DFT results

[optPBE-vdW] GaAl2B2N5 in No. 44: heat of formation = -1.02 eV atom⁻¹